Simulation summary

transition-state theory on rev-vdW-DF2//r²SCAN+rVV10 predicts that the reaction O-H* + CoCp2 → O-Co(C5H5)* + CpH (CoCp2 = bis(cyclopentadienyl)cobalt) at a full inhibitor layer of bis(dimethylamino)dimethylsilane (bound by SiMe2(NMe2)2 + H* → SiC4H12N* + C2H7N; 0.7 per nm²) on model SiOCH: methylated a-SiO2, 2.8 Si-CH3 nm⁻², 1.4 OH nm⁻² (10 Pa gas pressure, 1.45 nm² cell) (remark: not checked against measurements; from a constrained structure, not a true saddle; one patch of a glass that a learned potential made; the slab may have a lower form; with estimated vibrations) has a Arrhenius activation energy of the reaction from the adsorbed state (250 °C) of 1.75 eV, a log10 of the rate constant of the reaction from the adsorbed state in s⁻¹ (250 °C) of -4.8, a log10 of the reverse rate constant in s⁻¹ (250 °C) of 6.5 and a log10 of the reaction probability per collision (250 °C) of -16.6.